DFT results

r²SCAN ΔSCF on r²SCAN+rVV10 geometries run on clean β-Si₃N₄(0001) slab, surface Si atom (bonded to 3 N, and to O of the adsorbate; 0.3 Å below the adsorbate-free surface's top heavy atom; Si-N 1.69 to 1.72 Å, Si-adsorbate O 1.74 Å) beside reacted dicobalt hexacarbonyl tert-butylacetylene (split into C12H9Co2O6 (on N and Si) and H (on N)), coverage 0.67 × 10¹⁴ cm⁻² (remark: its lab check passed, but had no case like this; the surface is metastable, as it has a lower form; other products may be lower) finished: core-level Si 2p3/2 binding energy (from the vacuum level of the adsorbate-free surface, calibrated to one measured line) = 107.74 eV, core-level Si 2p3/2 binding-energy shift (relative to the substrate's own line) = 0.94 eV, initial-state part of the Si 2p3/2 shift (relative to the substrate's own line) = 1.01 eV, final-state (screening) part of the Si 2p3/2 shift (relative to the substrate's own line) = -0.07 eV
r²SCAN ΔSCF on r²SCAN+rVV10 geometries run on Si(111):Cl with a single Cl on every topmost Si atom, surface Si atom (bonded to 3 Si, and to O of the adsorbate; 2.8 Å below the adsorbate-free surface's top heavy atom) beside reacted H2O2 (split into H2O (with no bond to the surface) and O (on Si)), coverage 0.87 × 10¹⁴ cm⁻² (remark: other products may be lower) finished: core-level Si 2p3/2 binding energy (from the vacuum level of the adsorbate-free surface, calibrated to one measured line) = 105.53 eV, core-level Si 2p3/2 binding-energy shift (relative to the substrate's own line) = 0.46 eV, initial-state part of the Si 2p3/2 shift (relative to the substrate's own line) = 0.08 eV, final-state (screening) part of the Si 2p3/2 shift (relative to the substrate's own line) = 0.38 eV